Computed values

compound  space group  method  result
Sc2GeS  R-3m  r2SCAN  free path beyond which half of the heat is carried at 300 K by the Boltzmann equation in r2SCAN 25.8 nm; share of the heat-carrying phonons' scattering that is by four-phonon collisions at 300 K by the Boltzmann equation in r2SCAN 10.3 %
Sn2SrP2  R-3m  r²SCAN+rVV10  free path beyond which half of the heat is carried at 300 K by the Boltzmann equation in r2SCAN 36.9 nm; share of the heat-carrying phonons' scattering that is by four-phonon collisions at 300 K by the Boltzmann equation in r2SCAN 17.1 %
MnAs2Se4  C2/m  r²SCAN+rVV10  free path beyond which half of the heat is carried at 300 K by the Boltzmann equation in r2SCAN 14.1 nm; share of the heat-carrying phonons' scattering that is by four-phonon collisions at 300 K by the Boltzmann equation in r2SCAN 7.0 %
Ti4GaAlN2  P-6m2  r2SCAN  free path beyond which half of the heat is carried at 300 K by the Boltzmann equation in r2SCAN 34.0 nm; share of the heat-carrying phonons' scattering that is by four-phonon collisions at 300 K by the Boltzmann equation in r2SCAN 5.1 %
Sc7NiBr12  R-3  r2SCAN  free path beyond which half of the heat is carried at 300 K by the Boltzmann equation in r2SCAN 24.4 nm; share of the heat-carrying phonons' scattering that is by four-phonon collisions at 300 K by the Boltzmann equation in r2SCAN 6.5 %
rhombohedral C60 polymer (C)  R-3m  r²SCAN+rVV10  free path beyond which half of the heat is carried at 300 K by the Boltzmann equation in r2SCAN 824.1 nm; mean lattice thermal conductivity with one isotope of each element at 300 K by the Boltzmann equation in r2SCAN 145.66 W/(m K); share of the heat-carrying phonons' scattering that is by four-phonon collisions at 300 K by the Boltzmann equation in r2SCAN 1.0 %
Cu3Te2S  Cmcm  r2SCAN  free path beyond which half of the heat is carried at 300 K by the Boltzmann equation in r2SCAN 19.5 nm; share of the heat-carrying phonons' scattering that is by four-phonon collisions at 300 K by the Boltzmann equation in r2SCAN 19.8 %
Sn2Bi2Te5  P-3m1  r²SCAN+rVV10  free path beyond which half of the heat is carried at 300 K by the Boltzmann equation in r2SCAN 10.7 nm; share of the heat-carrying phonons' scattering that is by four-phonon collisions at 300 K by the Boltzmann equation in r2SCAN 11.8 %